DFT results

| compound | symmetry | case | theory | remark | surface energy [J/m²] | measured |
|---|---|---|---|---|---|---|
| ordered Sn0.5Ge0.5O2 | P-42_1m, tetragonal | (100) facet, 6.9 Å film | PBE+D3(BJ) | doubtful: it includes the strain energy of another functional's geometry | 1.3 | - |
| Sr2MgWO6 | I4/m, tetragonal | (100) facet, 8.3 Å film | LDA | doubtful: it includes the strain energy of another functional's geometry | 1.7 | - |
| TiTe2 | Fd-3m, cubic | (001) facet, 5.4 Å film | PBEsol | - | 0.4 | - |
| ordered PtGe0.5Si0.5 | Pmma, orthorhombic | (100) facet, 5.0 Å film | PET-OMAD-S (machine-learned potential) | - | 0.7 | - |
| LiPS3 | C2/m, monoclinic | (110) facet, 22.5 Å film | vdW-DF2 | doubtful: it includes the strain energy of another functional's geometry | 0.2 | - |
| Ni3Sn4 | C2/m, monoclinic | (001) facet, 15.3 Å film | PET-OMat-S (machine-learned potential) | - | 0.8 | - |
| alpha-Cr | - | (111) facet, 6.5 Å film | WC | doubtful: it includes the strain energy of another functional's geometry | 3.9 | Cr (Im-3m): mean surface energy 2.3 J/m² (solid-vapor, at the melting point) |
| ordered Cd0.25Hg0.25Zn0.5S | Cm, monoclinic | (010) facet, 7.9 Å film | PBEsol | - | 0.3 | - |
| ZrTa2C3 | P-3m1, trigonal | (10-10) facet, 5.6 Å film | WC | doubtful: it includes the strain energy of another functional's geometry | 4.0 | - |
| CuBi2 | I4/mcm, tetragonal | (101) facet, 11.0 Å film | LDA | doubtful: it includes the strain energy of another functional's geometry | 0.4 | - |
| Sc2AlN3 | Cmcm, orthorhombic | (001) facet, 8.7 Å film | PET-OMat-S (machine-learned potential) | - | 1.0 | - |
| IrCuAl2 | Cmme, orthorhombic | (110) facet, 4.3 Å film | SevenNet-l3i5 (machine-learned potential) | - | 1.4 | - |
| CuFeOSe | P3m1 | (11-20) surface, 5.2 Å film | PBE | not the ground state | 0.1 | - |
| hexagonal LuSi2 | - | (11-20) facet, 4.1 Å film | PBE | - | 0.9 | - |
| NiCuAl | Imm2, orthorhombic | (010) facet, 8.3 Å film | AM05 | doubtful: it includes the strain energy of another functional's geometry | 2.3 | - |
| galena (PbS) | - | (110) facet, 8.5 Å film | r2SCAN | doubtful: it includes the strain energy of another functional's geometry | 0.3 | - |
| ordered In0.5Ga0.5Sb | P3m1, trigonal | (11-20) facet, 8.9 Å film | PBE | doubtful: it includes the strain energy of another functional's geometry | 0.3 | - |
| ε-Fe | - | (0001) facet, 15.4 Å film | r2SCAN | doubtful: it includes the strain energy of another functional's geometry | 3.2 | Fe (Im-3m): mean surface energy 2 J/m² |
| WC-type TaN | - | (11-20) facet, 7.4 Å film | r2SCAN+SOC | doubtful: it includes the strain energy of another functional's geometry | 3.4 | - |
| Ga3PAsSb | Imm2 | (010) surface, 8.1 Å film | PBEsol | - | 0.6 | - |
| TiPdSi2 | Pmn2_1, orthorhombic | (010) facet, 17.2 Å film | PET-MAD-S 1.6 (machine-learned potential) | - | 1.0 | - |
| CsSrBr3 | Pnma, orthorhombic | (100) facet, 8.4 Å film | PBEsol | - | 0.2 | - |
| PbFCl-type BaFCl | - | (100) facet, 4.4 Å film | PBE | - | 0.3 | - |
| ordered Mg0.5Zn0.5O | Cmmm, orthorhombic | (100) facet, 11.6 Å film | PBE | doubtful: it includes the strain energy of another functional's geometry | 3.0 | - |
| wurtzite ZnS | P63mc | (10-10) surface, 16.2 Å film | revPBE+D3 | - | 0.8 | - |
| LiI | Fm-3m, cubic | (110) facet, 10.6 Å film | PBEsol+D3(BJ) | - | 0.5 | - |
| ordered Sc0.6In0.4N | C2/m, monoclinic | (100) facet, 18.7 Å film | PET-OMat-S (machine-learned potential) | - | 2.1 | - |
| CeFeSi | P4/nmm, tetragonal | (100) facet, 4.0 Å film | PBEsol | - | 1.5 | - |
| AuSn2 | Fm-3m, cubic | (111) facet, 11.6 Å film | PBEsol | - | 0.5 | - |
| Ca3Ag3P2As | P-62m, hexagonal | (10-10) facet, 6.0 Å film | PBEsol | - | 1.1 | - |
| In2NAs | Pmn2_1, orthorhombic | (100) facet, 7.8 Å film | PET-OMat-S+D3(BJ) (machine-learned potential) | - | 0.6 | - |
| ordered Al0.5Ga0.5P0.5As0.25Sb0.25 | Cm, monoclinic | (010) facet, 6.0 Å film | PBEsol | - | 0.8 | - |